* near-interface N vacancy complexed with 2 H atoms for Si$_{3}$N$_{4}$ on the polar faces of GaN, 1.5 Å into amorphous Si$_{3}$N$_{4}$ from interface 1 (Ga face, (0001), of GaN): TASK (remark: one site in one model; one charge is only metastable; the glass itself may hold the carrier; the passivant doesn't stay bonded at the defect; the defect moves or rebonds away from this site; the same calculation in HSE06 missed its lab check) E$_{t}$ − E$_{v}$ (+3/+1), GaN 0.43 eV, E$_{t}$ − E$_{v}$ (+2/+1), GaN -0.52 eV
* N vacancy plus H close to the interface between SiO$_{2}$ and a polar face of GaN, 1.3 Å from the SiO$_{2}$/Ga-face GaN(0001) interface (interface 1), on the GaN side: HISS (remark: one site in one model; a metastable level in HSE06; the passivant doesn't stay bonded at the defect; includes a wider rearrangement of the stack; the same calculation in HSE06 missed its lab check) E$_{t}$ − E$_{v}$ (-1/-2), GaN 3.67 eV
* Al$_{2}$O$_{3}$/GaN(0001) with Mg_Ga near the interface, 3.5 Å from the Al$_{2}$O$_{3}$/Ga-face GaN(0001) interface (interface 1), on the GaN side: HISS (remark: one site in one model; involves a charge at which the stack's own anions bond to each other; the same calculation in HSE06 missed its lab check) E$_{t}$ − E$_{v}$ (+1/-1), GaN 0.83 eV